Calculations on SrGaTaO5 in C2/c with vdW-DF-cx yield an effective mass of electrons of 0.61 m_0.

Calculations on SiP2O6F2 in No. 147 (+1.5% biaxial strain in (0001), no Poisson relaxation) with rev-vdW-DF2 yield an effective mass of electrons of 0.56 m_0.